Computed values

TePI in P3m1; HSE06+D3; calculated band gap 1.23 eV
half-Heusler RhTiSb; vdW-DF; mean electron mass 0.68 m_e